2H-MoS2 (space group P63/mmc), C on S's site next to W on Mo's site, 2H polytype, at the measured lattice, charge 0, Cs symmetry
functional: HSE06 hybrid DFT
bond length r(C–W) in the defect centre: 2.015 angstrom